Relaxed structures from a DFT study of an O vacancy near the interface of Hf0.5Zr0.5O2/SiO2 on Si(001)

They can include metastable forms and reference structures, such as a clean host or a free molecule. Learned potentials proposed many of the starting structures, and made any amorphous part.

A periodic cell (H4Hf17O129Si122Zr16, charge +2), relaxed in r2SCAN:
288
Lattice="10.8885 0 0 0 10.8885 0 1.0861 -0.355 38.0228" pbc="T T T"
O 2.826 2.728 0.115
O 8.292 8.11 0.173
Si 4.005 3.848 0.315
Si 9.434 9.266 0.288
Si 1.572 1.726 0.423
Si 1.974 7.041 0.416
Si 4.067 9.376 0.416
Si 7.184 6.965 0.51
Si 7.487 1.792 0.58
Si 9.149 3.57 0.605
Si 2.795 0.04 1.613
Si 0.205 8.138 1.562
Si 8.445 0.011 1.727
Si 5.641 2.763 1.66
Si 2.996 5.451 1.745
Si 5.598 8.184 1.737
Si 0.07 2.755 1.849
Si 8.281 5.375 1.804
Si 4.231 1.366 2.98
Si 9.746 6.784 3.01
Si 1.494 9.528 3.004
Si 6.99 9.562 3.049
Si 1.517 4.146 3.079
Si 4.311 6.8 3.137
Si 9.747 1.291 3.198
Si 6.89 4.094 3.16
Si 5.582 0.013 4.386
Si 2.882 2.724 4.377
Si 8.305 2.697 4.444
Si 0.169 5.477 4.449
Si 2.87 8.181 4.388
Si 8.356 8.155 4.371
Si 5.605 5.454 4.536
Si 0.213 10.828 4.495
Si 1.558 1.362 5.791
Si 6.928 1.353 5.782
Si 4.201 4.071 5.797
Si 9.682 4.083 5.781
Si 1.521 6.839 5.783
Si 7.009 6.826 5.806
Si 4.235 9.534 5.767
Si 9.685 9.489 5.791
Si 8.308 -0.017 7.106
Si 5.574 2.716 7.138
Si 11.048 2.714 7.131
Si 2.857 5.459 7.128
Si 5.607 8.177 7.135
Si 2.895 0.005 7.162
Si 8.336 5.44 7.167
Si 11.037 8.149 7.161
Si 9.656 1.347 8.47
Si 4.246 1.37 8.529
Si 1.504 4.106 8.484
Si 6.934 4.07 8.493
Si 4.235 6.795 8.485
Si 9.684 6.802 8.538
Si 1.507 9.519 8.498
Si 6.971 9.536 8.496
Si 10.989 -0.032 9.829
Si 8.279 2.689 9.839
Si 2.875 2.772 9.844
Si 2.883 8.161 9.845
Si 5.634 0.011 9.857
Si 5.579 5.429 9.857
Si 11.034 5.427 9.874
Si 8.303 8.172 9.878
Si 1.466 1.38 11.089
Si 9.613 4.067 11.177
Si 1.515 6.803 11.207
Si 6.922 6.8 11.21
Si 4.288 9.519 11.172
Si 6.959 1.345 11.279
Si 4.244 4.091 11.271
Si 9.636 9.536 11.273
Si 2.905 0.077 12.365
Si 10.94 2.643 12.463
Si 5.608 2.711 12.648
Si 8.276 5.439 12.553
Si 2.877 5.488 12.6
Si 5.603 8.16 12.608
Si 11.036 8.154 12.564
Si 8.255 -0.037 12.707
Si 1.43 4.022 13.718
Si 1.598 9.607 13.696
Si 4.206 1.292 13.909
Si 9.658 6.788 13.916
Si 9.647 1.346 14.009
Si 6.949 4.107 14.012
Si 4.175 6.893 14.022
Si 6.916 9.466 14.127
Si 2.54 2.481 15.033
Si 0.474 0.18 15.104
Si 10.853 5.17 15.094
Si 3.216 8.762 15.155
Si 5.019 10.384 15.219
Si 8.601 3.013 15.315
Si 5.778 5.738 15.269
Si 8.138 7.821 15.401
O 1.497 1.354 15.633
O 9.765 4.096 15.781
O 6.964 6.746 15.774
H 0.758 5.816 16.168
O 3.002 3.327 16.356
O 11.062 10.169 16.457
H 5.278 -0.086 16.629
O 2.426 8.625 16.627
O 7.965 2.436 16.738
O 5.069 5.279 16.673
O 8.831 8.079 16.89
Si 1.177 9.309 17.4
Si 2.564 3.346 17.895
O 9.94 5.899 18.023
O 1.028 3.92 18.064
Si 9.721 7.506 18.102
O 11.182 8.175 18.134
Si 5.17 4.822 18.192
Si 7.782 2.943 18.254
O 6.532 3.954 18.398
O 2.722 1.845 18.477
O 3.745 4.177 18.645
O 1.76 10.262 18.567
Si 10.525 4.528 18.656
O 9.227 3.521 18.775
O 5.319 6.059 19.249
O 7.365 1.734 19.274
Si 2.018 0.726 19.362
O 8.977 7.864 19.539
O 6.762 10.06 19.758
O 0.665 1.469 19.9
Si 7.687 0.464 20.175
O 10.894 4.865 20.212
O 9.299 0.312 20.264
O 2.845 0.32 20.698
Si 5.232 6.005 20.842
Si 10.475 1.125 21.015
Si 9.185 7.993 21.116
O 6.237 7.156 21.396
Hf 6.136 9.313 21.445
O 5.649 4.554 21.46
O 3.741 6.25 21.462
O 10.414 8.809 21.643
O 7.289 0.474 21.779
O 9.117 6.479 21.828
O 10.044 2.493 21.879
Zr 10.133 4.59 21.932
O 4.008 2.56 22.035
O 7.956 8.696 22.041
O 1.754 7.851 22.174
O 4.288 8.691 22.173
O 11.135 0.329 22.287
Si 3.248 7.446 22.419
Hf 3.094 0.875 22.514
Si 4.959 3.679 22.637
O 5.07 0.012 22.792
O 0.696 4.973 23.154
Zr 0.701 9.233 23.182
Zr 7.591 6.873 23.311
O 1.736 2.174 23.403
O 6.098 2.81 23.457
O 2.538 10.067 23.603
Hf 6.797 0.915 23.692
O 4.033 4.513 23.754
O 9.033 4.794 23.888
O 6.59 5.252 23.852
Hf 10.628 1.64 23.951
O 8.595 1.917 24.12
O 3.442 7.217 24.083
O 5.944 7.779 24.145
Zr 4.51 9.434 24.27
Hf 2.081 3.949 24.36
O 11.497 7.805 24.704
O 10.77 -0.149 24.772
O 8.779 7.424 24.829
O 6.47 10.178 24.85
Zr 7.547 3.653 24.948
Zr 10.444 5.994 24.901
Hf 5.117 6.061 25.049
O 4 0.537 25.299
O 11.183 3.114 25.289
O 1.441 5.512 25.603
O 6.599 1.693 25.688
O 5.673 4.151 25.921
O 2.846 3.063 25.99
Hf 2.201 7.396 26.045
O 3.769 8.824 26.1
Zr 4.712 2.335 26.328
O 6.712 6.368 26.41
O 3.796 6.079 26.546
O 8.724 9.744 26.582
O 9.811 6.017 26.728
Hf 10.6 10.525 26.84
Zr 6.906 -0.235 26.858
O 1.569 0.845 26.919
O 8.043 3.744 26.901
Hf 8.336 7.612 26.903
O 1.3 9.165 26.916
Zr 3.101 10.503 27.033
O 10.04 1.55 27.113
Hf 1.015 2.766 27.282
O 4.918 0.646 27.618
O 6.583 8.821 27.689
Zr 6.557 4.877 27.901
O 1.932 6.969 28.092
O 5.12 3.246 28.207
O 9.948 7.92 28.204
O 7.472 1.049 28.306
O 10.474 3.981 28.284
O 2.411 3.781 28.397
Hf 8.946 2.556 28.467
Zr 3.311 5.598 28.595
O 8.025 6.162 28.604
Hf 9.965 5.882 28.936
O 5.234 6.312 28.914
O 10.665 10.388 28.916
O 2.83 9.724 28.974
Zr 11.718 8.558 29.087
Zr 5.778 1.669 29.44
O 1.007 1.908 29.396
O 7.353 3.47 29.484
Hf 5.806 8.263 29.513
O 5.536 10.442 29.925
O 3.814 1.479 29.978
O 11.171 6.928 30.215
O 9.357 1.943 30.345
Hf 2.444 2.961 30.318
O 3.004 5.081 30.465
O 7.398 8.103 30.498
Zr 10.94 0.535 30.687
Hf 3.654 10.343 30.653
O 9.582 4.739 30.815
O 4.407 8.414 30.953
O 0.92 9.387 30.989
O 5.863 2.571 31.361
Zr 7.964 3.301 31.527
O 2.024 0.88 31.677
O 1.075 3.707 31.69
Si 10.615 4.53 32.043
Si 7.753 8.383 32.057
O 3.507 3.353 32.196
O 7.095 4.996 32.15
O 9.219 7.821 32.284
Hf 11.212 7.885 32.286
O 7.539 9.949 32.349
O 9.926 0.145 32.373
O 2.426 7.228 32.375
Zr 2.549 5.19 32.607
O 7.819 1.696 32.654
Si 4.86 2.615 32.653
O 11.264 5.826 32.731
O 3.249 9.847 32.771
O 6.528 7.622 32.901
Si 8.438 0.252 33.009
O 4.322 1.109 32.984
Si 2.798 0.493 33.094
O 9.771 3.612 33.119
O 4.752 5.963 33.056
Hf 4.089 7.958 33.103
Si 6.399 5.961 33.218
O 5.463 3.353 33.964
O 11.192 8.761 34.037
O 1.944 0.782 34.387
O 2.459 5.22 34.539
O 8.246 0.078 34.615
O 7.208 5.823 34.609
Si 9.993 3.445 34.808
O 3.428 7.624 34.924
O 11.521 2.887 35.109
O 8.781 2.515 35.281
O 9.66 4.924 35.342
O 9.26 7.474 35.313
O 3.49 2.55 35.385
Si 1.962 1.961 35.529
Si 5.116 2.816 35.498
Si 10.743 8.166 35.475
Si 7.809 1.254 35.648
O 6.198 1.582 35.6
Si 8.505 6.063 35.581
Si 2.441 6.475 35.578
O 11.82 7.003 35.793
O 5.432 3.823 36.726
O 10.797 9.241 36.705
O 1.854 1.271 36.979
O 2.841 5.887 37.023
O 8.174 0.798 37.131
O 7.878 5.981 37.064
H 5.793 9.586 37.217
H 10.697 3.616 37.28
O 4.065 7.886 37.96

A periodic cell (H4Hf17O129Si122Zr16), relaxed in r2SCAN:
288
Lattice="10.8885 0 0 0 10.8885 0 1.0861 -0.355 38.0228" pbc="T T T"
O 2.843 2.739 0.15
O 8.304 8.124 0.197
Si 4.027 3.859 0.293
Si 9.457 9.27 0.261
Si 1.588 1.732 0.422
Si 2.001 7.048 0.378
Si 4.094 9.393 0.41
Si 7.2 6.969 0.494
Si 7.509 1.8 0.567
Si 9.176 3.582 0.597
Si 0.234 8.148 1.538
Si 2.821 0.055 1.613
Si 5.668 2.783 1.648
Si 8.48 0.024 1.714
Si 3.023 5.468 1.725
Si 5.623 8.197 1.73
Si 0.092 2.769 1.849
Si 8.305 5.387 1.796
Si 4.261 1.385 2.971
Si 9.774 6.802 2.994
Si 1.516 9.537 2.993
Si 7.02 9.58 3.036
Si 1.546 4.167 3.066
Si 4.332 6.816 3.127
Si 9.771 1.305 3.194
Si 6.915 4.111 3.153
Si 5.614 0.034 4.375
Si 2.913 2.746 4.368
Si 8.331 2.716 4.438
Si 0.199 5.499 4.436
Si 2.897 8.2 4.382
Si 8.387 8.175 4.359
Si 5.632 5.476 4.528
Si 0.243 10.844 4.488
Si 1.589 1.384 5.781
Si 6.957 1.376 5.776
Si 4.23 4.093 5.793
Si 9.713 4.106 5.77
Si 7.04 6.849 5.797
Si 1.547 6.859 5.777
Si 9.713 9.509 5.786
Si 4.265 9.557 5.757
Si 8.338 0.01 7.101
Si 5.608 2.741 7.134
Si 11.08 2.741 7.122
Si 2.886 5.483 7.124
Si 5.64 8.204 7.127
Si 2.93 0.032 7.155
Si 8.371 5.465 7.159
Si 11.069 8.173 7.157
Si 4.28 1.398 8.526
Si 9.69 1.375 8.462
Si 1.533 4.132 8.483
Si 6.972 4.098 8.488
Si 4.266 6.824 8.476
Si 9.717 6.827 8.536
Si 1.541 9.548 8.492
Si 6.999 9.568 8.492
Si 11.027 0.001 9.822
Si 8.32 2.719 9.837
Si 2.911 2.802 9.84
Si 5.615 5.463 9.845
Si 2.92 8.192 9.84
Si 5.663 0.041 9.863
Si 11.068 5.455 9.88
Si 8.339 8.208 9.868
Si 1.507 1.407 11.088
Si 9.65 4.092 11.187
Si 1.554 6.839 11.207
Si 6.95 6.845 11.195
Si 4.313 9.55 11.183
Si 6.999 1.379 11.277
Si 4.279 4.129 11.261
Si 9.675 9.57 11.264
Si 2.925 0.099 12.387
Si 10.999 2.672 12.47
Si 8.299 5.487 12.532
Si 5.644 2.753 12.635
Si 2.929 5.536 12.601
Si 5.639 8.196 12.614
Si 11.077 8.196 12.561
Si 8.3 -0.004 12.704
Si 1.494 4.066 13.716
Si 1.62 9.633 13.741
Si 4.251 1.327 13.898
Si 9.689 6.828 13.888
Si 9.702 1.367 14.004
Si 6.961 4.177 13.988
Si 4.214 6.945 14.044
Si 6.962 9.498 14.127
Si 2.603 2.524 15.039
Si 10.904 5.228 15.061
Si 0.513 0.207 15.171
Si 8.638 3.075 15.221
Si 3.257 8.815 15.201
Si 5.07 10.43 15.218
Si 5.798 5.788 15.318
Si 8.194 7.853 15.406
O 1.538 1.409 15.585
O 9.802 4.148 15.691
O 7.015 6.783 15.776
H 0.803 5.889 16.126
O 3.068 3.292 16.391
H 5.342 -0.024 16.618
O 7.952 2.498 16.586
O 11.191 10.28 16.581
O 5.056 5.393 16.716
O 2.508 8.71 16.683
O 8.928 8.13 16.852
Si 1.284 9.381 17.531
Si 2.546 3.339 17.92
O 1.027 3.962 17.971
O 10.002 5.941 17.956
Si 7.787 2.956 18.126
Si 9.782 7.543 18.106
Si 5.167 4.831 18.22
O 11.245 8.218 18.152
O 6.538 3.97 18.289
O 2.594 1.866 18.556
O 9.225 3.553 18.621
O 3.747 4.161 18.64
Si 10.528 4.549 18.614
O 1.912 10.246 18.74
O 7.381 1.669 18.983
O 5.324 5.978 19.354
O 8.99 7.868 19.498
Si 2.003 0.754 19.553
O 11.402 1.283 19.939
O 10.883 4.82 20.159
O 6.57 10.368 20.154
Si 7.476 0.822 20.343
O 9.046 0.426 20.535
O 2.848 0.589 20.911
Si 5.183 5.861 20.955
Si 10.363 1.105 21.139
Si 9.224 7.98 21.096
O 5.376 4.319 21.512
O 3.685 6.179 21.514
O 6.26 6.91 21.539
O 10.48 8.811 21.529
Hf 6.115 9.239 21.646
O 7.07 1.645 21.664
O 9.188 6.448 21.762
Zr 10.172 4.58 21.938
O 10.134 2.528 21.969
O 7.998 8.584 22.024
O 1.703 7.743 22.229
O 4.256 8.583 22.205
O 2.976 3.154 22.253
O 10.939 0.274 22.409
Si 3.205 7.382 22.478
O 5.066 -0.111 22.724
Si 4.435 3.707 22.681
Hf 3.227 0.999 22.798
O 0.713 5.001 23.155
Zr 0.685 9.204 23.18
Zr 7.638 6.712 23.274
Hf 6.742 1.068 23.542
O 4.928 2.328 23.463
O 2.498 10.062 23.509
O 1.665 1.855 23.82
O 9.014 4.827 23.793
O 6.555 5.107 23.814
O 3.942 4.705 23.901
Hf 10.567 1.514 24.089
O 8.583 1.86 24.138
O 5.994 7.72 24.126
Hf 2.022 3.835 24.25
O 3.434 7.257 24.15
Zr 4.495 9.388 24.29
O 11.489 7.753 24.723
O 8.795 7.346 24.831
O 10.739 10.578 24.836
Zr 7.573 3.596 24.932
Zr 10.473 5.916 24.921
O 6.321 10.191 24.889
Hf 5.138 6.042 25.049
O 3.857 0.493 25.232
O 11.057 3.239 25.281
O 1.482 5.479 25.603
O 6.549 1.676 25.666
O 5.672 4.121 25.908
O 2.783 3.073 25.983
Hf 2.195 7.354 26.044
O 3.733 8.822 26.138
Zr 4.675 2.309 26.193
O 6.743 6.307 26.411
O 3.839 6.098 26.584
O 8.686 9.688 26.571
O 9.807 5.958 26.754
Zr 6.857 10.613 26.777
O 1.498 0.842 26.934
Hf 8.334 7.568 26.864
O 1.27 9.131 26.95
Hf 10.55 10.454 26.866
O 9.993 1.511 27.029
O 8.009 3.662 26.955
Zr 3.05 10.508 27.014
Hf 0.976 2.784 27.198
O 4.847 0.655 27.556
O 6.558 8.768 27.664
Zr 6.545 4.819 27.872
O 1.926 6.92 28.122
O 5.051 3.247 28.175
O 9.95 7.888 28.189
O 7.422 1.013 28.284
O 10.438 3.917 28.299
Hf 8.91 2.479 28.43
O 2.34 3.751 28.407
Zr 3.318 5.54 28.556
O 8.013 6.117 28.628
Hf 9.94 5.836 28.91
O 5.227 6.278 28.944
O 2.783 9.704 28.982
O 10.614 10.351 28.951
Zr 11.706 8.515 29.081
Zr 5.734 1.668 29.352
O 0.957 1.865 29.445
O 7.312 3.402 29.483
Hf 5.808 8.224 29.471
O 5.494 10.408 29.866
O 3.783 1.448 29.982
O 11.125 6.899 30.235
Hf 2.413 2.918 30.296
O 9.298 1.885 30.361
O 3.001 5.042 30.465
O 7.4 8.115 30.485
Hf 3.641 10.313 30.625
Zr 10.909 0.501 30.687
O 9.559 4.68 30.832
O 4.413 8.387 30.954
O 0.902 9.349 30.999
O 5.849 2.509 31.35
Zr 7.939 3.234 31.487
O 2.01 0.837 31.703
O 1.068 3.678 31.704
Si 10.599 4.489 32.046
Si 7.736 8.375 32.042
O 3.492 3.312 32.202
O 7.104 4.947 32.16
Hf 11.189 7.84 32.246
O 9.196 7.817 32.313
O 9.91 0.121 32.412
O 2.413 7.189 32.354
O 7.507 9.934 32.376
Si 4.851 2.574 32.634
Zr 2.534 5.15 32.561
O 7.801 1.685 32.717
O 11.243 5.788 32.741
O 3.258 9.811 32.783
O 6.519 7.591 32.884
Si 8.421 0.233 33.022
O 4.316 1.084 33.029
Hf 4.089 7.922 33.04
Si 2.797 0.452 33.095
O 9.786 3.566 33.146
O 4.756 5.923 33.052
Si 6.402 5.93 33.197
O 5.458 3.319 33.953
O 11.218 8.715 34.027
O 1.961 0.747 34.411
O 2.457 5.193 34.525
O 8.238 0.047 34.641
O 7.212 5.812 34.606
Si 9.999 3.417 34.806
O 3.438 7.609 34.902
O 11.523 2.858 35.146
O 8.8 2.491 35.331
O 9.282 7.449 35.334
O 3.495 2.534 35.425
O 9.66 4.891 35.366
Si 1.97 1.935 35.527
Si 5.119 2.801 35.477
Si 2.463 6.456 35.537
Si 10.772 8.134 35.455
O 6.203 1.574 35.633
Si 8.512 6.041 35.564
Si 7.812 1.234 35.65
O 11.845 6.983 35.831
O 5.439 3.818 36.713
O 10.812 9.227 36.688
O 1.867 1.257 36.996
O 2.887 5.886 37.001
O 8.168 0.778 37.149
O 7.887 5.98 37.063
H 5.825 9.611 37.221
H 10.751 3.648 37.291
O 4.092 7.906 37.961

A periodic cell (H4Hf17O129Si122Zr16, charge +2), relaxed in r2SCAN:
288
Lattice="10.8885 0 0 0 10.8885 0 1.0861 -0.355 38.0228" pbc="T T T"
O 2.825 2.717 0.096
O 8.29 8.098 0.164
Si 4.002 3.841 0.299
Si 9.433 9.253 0.287
Si 1.574 1.714 0.419
Si 1.97 7.027 0.406
Si 4.062 9.36 0.394
Si 7.181 6.955 0.506
Si 7.485 1.785 0.578
Si 9.149 3.563 0.595
Si 2.799 0.029 1.598
Si 5.641 2.761 1.647
Si 0.207 8.129 1.553
Si 8.448 0.005 1.72
Si 2.999 5.443 1.733
Si 5.596 8.18 1.722
Si 0.072 2.751 1.837
Si 8.283 5.368 1.794
Si 4.232 1.361 2.962
Si 9.747 6.778 2.998
Si 1.496 9.522 2.991
Si 6.989 9.557 3.035
Si 1.519 4.142 3.066
Si 6.89 4.091 3.147
Si 4.312 6.795 3.122
Si 9.751 1.287 3.186
Si 5.586 0.012 4.368
Si 2.886 2.72 4.359
Si 8.308 2.695 4.427
Si 0.174 5.475 4.433
Si 2.874 8.178 4.373
Si 8.358 8.152 4.354
Si 5.608 5.453 4.522
Si 0.219 10.825 4.481
Si 4.239 9.534 5.748
Si 1.564 1.361 5.773
Si 6.932 1.353 5.762
Si 4.205 4.068 5.778
Si 9.687 4.082 5.761
Si 1.524 6.837 5.765
Si 7.014 6.826 5.789
Si 9.688 9.486 5.772
Si 2.903 0.007 7.142
Si 8.312 -0.014 7.084
Si 5.582 2.717 7.117
Si 11.054 2.716 7.109
Si 8.345 5.441 7.146
Si 2.861 5.458 7.106
Si 11.043 8.149 7.141
Si 5.614 8.18 7.114
Si 9.664 1.349 8.443
Si 4.254 1.373 8.508
Si 1.508 4.107 8.463
Si 6.944 4.072 8.469
Si 4.24 6.798 8.457
Si 9.692 6.803 8.517
Si 1.515 9.522 8.474
Si 6.975 9.543 8.473
Si 5.639 0.015 9.839
Si 10.999 -0.025 9.801
Si 8.292 2.691 9.812
Si 2.883 2.776 9.819
Si 5.588 5.436 9.823
Si 2.893 8.164 9.817
Si 8.314 8.183 9.848
Si 11.043 5.43 9.855
Si 1.478 1.382 11.064
Si 4.253 4.101 11.236
Si 9.624 4.065 11.154
Si 1.527 6.812 11.181
Si 6.925 6.816 11.169
Si 4.289 9.522 11.151
Si 9.648 9.545 11.242
Si 6.974 1.351 11.252
Si 2.903 0.073 12.349
Si 10.962 2.645 12.442
Si 8.277 5.455 12.499
Si 11.05 8.168 12.533
Si 5.619 2.724 12.606
Si 2.897 5.504 12.571
Si 5.613 8.168 12.581
Si 8.273 -0.028 12.678
Si 1.459 4.035 13.684
Si 1.598 9.608 13.701
Si 4.228 1.295 13.864
Si 9.664 6.793 13.857
Si 9.667 1.347 13.984
Si 6.946 4.141 13.955
Si 4.186 6.911 14.005
Si 6.934 9.473 14.093
Si 2.572 2.486 14.989
Si 10.874 5.194 15.035
Si 0.488 0.187 15.117
Si 3.24 8.786 15.149
Si 8.611 3.053 15.218
Si 5.046 10.401 15.185
Si 5.781 5.755 15.257
Si 8.156 7.819 15.353
O 1.515 1.377 15.579
O 9.779 4.121 15.702
O 6.979 6.755 15.758
H 0.773 5.857 16.102
O 3.054 3.276 16.336
O 11.142 10.234 16.52
H 5.307 -0.061 16.593
O 7.92 2.504 16.608
O 2.494 8.68 16.645
O 5.052 5.322 16.665
O 8.891 8.084 16.819
Si 1.243 9.335 17.444
Si 2.544 3.309 17.855
O 1.036 3.944 17.968
O 9.991 5.897 17.957
Si 9.772 7.497 18.031
Si 7.786 2.962 18.141
O 11.229 8.168 18.101
Si 5.151 4.796 18.164
O 6.545 3.989 18.351
O 2.553 1.829 18.483
O 9.233 3.529 18.65
O 3.753 4.092 18.613
Si 10.534 4.513 18.59
O 1.821 10.204 18.685
O 7.422 1.701 19.058
O 5.218 5.993 19.289
Si 1.937 0.72 19.444
O 9 7.815 19.457
O 11.358 1.296 19.913
O 6.654 10.269 19.928
O 10.893 4.771 20.162
Si 7.438 0.749 20.336
O 9.006 0.385 20.685
O 2.818 0.526 20.792
Si 5.084 5.792 20.875
Si 9.227 7.941 21.034
Si 10.364 1.084 21.143
Hf 6.06 8.898 21.157
O 5.376 4.306 21.453
O 3.61 6.152 21.483
O 6.189 6.8 21.487
O 10.386 8.862 21.564
O 6.861 1.423 21.684
O 9.224 6.441 21.783
Zr 10.166 4.562 21.912
O 7.917 8.498 21.863
O 10.062 2.487 22.009
O 4.147 8.624 21.999
O 1.611 7.723 22.224
O 11.141 0.324 22.378
Si 3.132 7.393 22.398
O 3.378 2.911 22.563
O 6.018 10.076 22.648
Hf 2.718 0.915 22.698
Si 4.727 3.755 22.819
O 0.731 4.947 23.126
Zr 11.473 9.162 23.205
Zr 7.66 6.795 23.271
Hf 6.479 0.943 23.599
O 2.412 9.977 23.585
O 1.442 2.062 23.702
O 5.804 2.896 23.667
O 9.023 4.771 23.85
O 4.372 0.665 23.875
O 4.016 4.793 23.908
O 6.587 5.245 23.89
Zr 4.56 9.38 24.039
Hf 10.398 1.639 24.1
O 8.385 1.909 24.12
O 3.444 7.333 24.07
O 6.002 7.754 24.13
Hf 2.111 3.906 24.238
O 11.447 7.742 24.748
O 10.61 -0.216 24.793
O 8.81 7.339 24.831
Zr 7.469 3.631 24.942
Zr 10.486 5.841 24.959
O 6.246 10.212 25.042
Hf 5.149 6.165 25.079
O 11.032 3.301 25.349
O 1.562 5.506 25.556
O 6.488 1.735 25.718
O 2.833 2.95 25.883
O 5.649 4.267 26.033
Hf 2.198 7.445 26.003
O 3.674 9.063 25.995
Zr 4.727 2.502 26.368
O 6.745 6.393 26.464
O 3.841 6.289 26.596
O 8.666 9.702 26.6
O 1.551 0.826 26.828
O 9.841 5.99 26.784
Hf 10.522 10.477 26.84
O 8.016 3.74 26.906
Hf 8.353 7.588 26.882
Zr 6.804 10.597 26.864
O 10.003 1.53 27.031
O 1.226 9.134 26.983
Hf 0.977 2.769 27.213
Zr 2.961 10.426 27.265
O 4.722 0.634 27.366
O 6.554 8.774 27.728
Zr 6.572 4.907 27.948
O 1.867 6.956 28.087
O 7.375 1.083 28.289
O 5.097 3.258 28.251
O 2.403 3.774 28.313
O 10.454 3.925 28.302
O 9.896 7.902 28.257
Hf 8.902 2.521 28.429
Zr 3.268 5.615 28.553
O 8.025 6.145 28.659
O 10.62 10.39 28.921
Hf 9.956 5.834 28.952
O 5.208 6.291 28.968
Zr 11.626 8.512 29.127
O 2.741 9.661 29.107
O 1.005 1.876 29.36
Zr 5.76 1.688 29.453
O 7.351 3.464 29.494
Hf 5.826 8.213 29.531
O 5.503 10.448 29.826
O 3.782 1.453 29.929
O 11.144 6.87 30.247
O 9.326 1.909 30.319
Hf 2.417 2.959 30.258
O 2.936 5.073 30.421
O 7.419 8.092 30.521
Zr 10.907 0.522 30.686
Hf 3.689 10.345 30.715
O 9.575 4.694 30.833
O 4.454 8.446 31.002
O 11.67 9.351 31.022
O 5.855 2.533 31.349
Zr 7.97 3.278 31.526
O 2.007 0.826 31.664
O 1.069 3.654 31.677
Si 10.618 4.481 32.05
O 3.508 3.338 32.137
O 7.079 4.965 32.149
Si 7.746 8.359 32.086
O 9.195 7.769 32.342
Hf 11.183 7.84 32.313
O 9.915 0.171 32.396
O 2.424 7.204 32.363
O 7.538 9.929 32.365
Si 4.837 2.587 32.631
Zr 2.547 5.164 32.589
O 7.79 1.68 32.661
O 11.272 5.773 32.741
O 3.222 9.816 32.798
O 4.288 1.073 32.927
O 6.509 7.599 32.914
Si 8.426 0.245 33.021
O 4.74 5.934 33.049
Si 2.754 0.463 33.094
O 9.768 3.57 33.125
Hf 4.079 7.929 33.12
Si 6.389 5.933 33.217
O 5.435 3.315 33.945
O 11.187 8.743 34.048
O 1.914 0.769 34.386
O 2.456 5.192 34.525
O 8.23 0.064 34.625
O 7.196 5.795 34.609
Si 9.978 3.423 34.815
O 3.412 7.593 34.932
O 11.506 2.872 35.118
O 8.761 2.502 35.291
O 9.647 4.907 35.334
O 9.248 7.458 35.318
O 3.474 2.524 35.368
Si 1.944 1.944 35.533
Si 5.098 2.795 35.488
Si 10.734 8.143 35.483
O 6.179 1.563 35.597
Si 8.493 6.044 35.58
Si 2.424 6.438 35.575
Si 7.791 1.239 35.656
O 11.802 6.965 35.785
O 5.417 3.815 36.704
O 10.802 9.222 36.704
O 1.847 1.251 36.978
O 2.826 5.857 37.02
O 8.155 0.782 37.137
O 7.868 5.964 37.063
H 5.784 9.568 37.192
H 10.693 3.613 37.27
O 4.062 7.868 37.94
